2H-indium monoarsenide; DFT-PBEsol; lowest optical phonon at the zone centre (negative if imaginary): 35.67 cm⁻¹
W4Mo3 (Fmm2), -2% uniaxial strain along [010]; DFT-PBEsol; longest distance from W to its first shell of neighbours: 2.755 Å; mean transverse strain: 0.631 %
PdRbCsBr5Cl (Imm2, No. 44); SevenNet-0 (machine-learned potential); formation energy: -1.14 eV/atom
MoWS2Se2 (P-6m2, No. 187); GFN1-xTB (tight binding) (remark: doubtful: it relaxed to a cell whose proportions differ from the given one's by over 8%); hole mass (harmonic mean over directions): 1.087 m_e; shear modulus (Hill average): 33.02 GPa; Young's modulus (Hill average): 82.66 GPa; elastic constant C11: 166.0 GPa; elastic constant C12: 30.75 GPa
Al2NP (R-3m); WC; density of states within about 0.2 eV of the Fermi level: 0.206 states/eV per atom; mean Fermi velocity: 8.166 10⁵ m/s
thortveitite-type dimanganese diphosphate, (100) biaxial strain, ε = -1%; AM05; net magnetic moment: 0.91 μB/atom
AuLiS (P63/mmc, No. 194); PET-MAD-S 1.6 (machine-learned potential); formation energy: -0.58 eV/atom
MoWSe4 (P-6m2, No. 187); PBE+D3(BJ); lattice constant a: 3.276 Å; lattice constant c: 12.74 Å; density: 8.351 g/cm³; mean distance to the nearest neighbour: 2.530 Å; shortest distance from W to its first shell of neighbours: 2.534 Å; longest distance from W to its first shell of neighbours: 2.534 Å
NbTaN2 (C2/m, No. 12), (001) biaxial strain, ε = +3%; DFT-PBE; density of states within about 0.2 eV of the Fermi level: 0.197 states/eV per atom; energy relative to the unstrained cell: 36.29 meV/atom; mean in-plane stress, positive in tension: 17.05 GPa
theta-CuAl2; PBE+D3(BJ); density of states within about 0.2 eV of the Fermi level: 0.346 states/eV per atom
AlGa2LuO6 (R3, No. 146); MACE-MPA-0 (machine-learned potential); volume: 10.4 Å³/atom
Cd2RbKF6 (Fm-3m, No. 225); PET-OMat-S (machine-learned potential); shear modulus (Hill average): 21.88 GPa; Young's modulus (Hill average): 57.95 GPa; elastic constant C11: 103.0 GPa; elastic constant C12: 30.96 GPa; elastic constant C44: 15.48 GPa; Poisson's ratio (Hill average): 0.324